Computed values

reaction Mo(N(CH3)2)4* + O* → Mo(CH3NCH2)(N(CH3)2)3* + OH* on Mo(321) by optB88-vdW//rev-vdW-DF2 (remark: this method puts whole depositions too far uphill) -> reaction energy (each species adsorbed separately) -0.03 eV
methylated amorphous SiO2 with 2.8 Si-CH3/nm² and 1.4 OH/nm² (model of SiOCH), reaction O-H* + RuCpEt(CO)2 → O-Ru(C5H5)(CO)2* + C2H6 (RuCpEt(CO)2 = dicarbonyl(cyclopentadienyl)(ethyl)ruthenium) at a full inhibitor layer of (dimethylamino)trimethylsilane (bound by SiMe3(NMe2) + H* → SiC3H9* + C2H7N; 0.7 per nm²), 1.45 nm² periodic slab model by r²SCAN+rVV10 (remark: not checked against measurements; one patch of a glass that a learned potential made; the slab may have a lower form) -> reaction energy (from the separated reactants to the adsorbed products) 0.08 eV, reaction energy (from the separated reactants to the separated products) 0.36 eV
the reaction Ru(MeCp)* + H* → Ru* + MeCpH* on Ru(0001), MeCpH: 1-methylcyclopentadiene by rev-vdW-DF2 (remark: this method puts whole depositions too far uphill) -> reaction energy (each species adsorbed separately) 0.70 eV